We ran PET-OMat-S (machine-learned potential) on Co2Pt3Ni in C2/m and found that its atomic volume is 13.5 Å3/atom.